DFT results

When hexagonal Mg<sub>2</sub>Ga<sub>2</sub>O<sub>5</sub> in P6<sub>3</sub>/mmc is calculated with HSE06, the electron effective mass is 0.29 m0.

When NiPd4In in Cmmm is calculated with vdW-DF-cx (remark: doubtful: it includes the strain energy of another functional's geometry), the E<sub>form</sub> is -0.20 eV atom⁻¹.

We ran PBEsol on TaCo4Cu in F-43m (+4.5% biaxial strain in the (001) plane, other dimensions held) and found that its strain energy per atom is 69.26 meV atom⁻¹ and its average in-plane normal stress (+ tensile, − compressive) is 18.44 GPa.

We ran MS-PBEl on Pd4CuNiIn6 in I4/mmm (remark: doubtful: it includes the strain energy of another functional's geometry) and found that its E<sub>form</sub> is -0.36 eV atom⁻¹.